trigonal Ge2Si (#156), neutral Si self-interstitial, Si-rich case, periodic cell with 36 atoms | PET-OMat-S (machine-learned potential) | E_f 3.19 eV